Calculated properties

DFT-r2SCAN gives an O atom (of a hydroxyl; neighbours Ga at 1.82 Å (which has 4 O), In at 2.24 Å (6 O); H at 1.006 Å; 1.01 Å from the defect) at interstitial H (charge -1; as a hydroxyl; nearest metals Ga at 2.4 Å, In at 2.5 Å, In at 2.6 Å, In at 2.8 Å and Ga at 3.0 Å) in amorphous InGaZnO4 of low density (4.75 g/cm³) (remark: not checked against measurements; a learned potential made the glass; it may ionize in a larger cell; metals trap two of the electrons, and in HSE06 such forms are almost never as stable as charge +1; without the cell's charged background, about 0.2 eV higher per unit of positive charge; with the core hole its sign may differ) an initial-state O 1s core-level binding energy shift relative to the O average in the defect-free film of 0.27 eV and a ΔE_B(O 1s, initial state) with respect to the same site in the defect-free cell of 0.39 eV.